Simulation summary

When the (1 0 1) surface of CdCoOS (space group #129) (film thickness 10.2 Å) is calculated with DFT (LDA), the electron work function is 5.0 eV. When Bi substituting for Sn (site 2 of 2) in MgSn3 (space group I4/mmm) (1 in 24) is calculated with DFT-PBEsol, the a is 4.618 angstrom, the c-axis length is 9.439 angstrom, the mean dopant–neighbour distance over the 12 closest atoms is 3.329 angstrom and the lattice volume change on a per-atom basis is 0.601 %.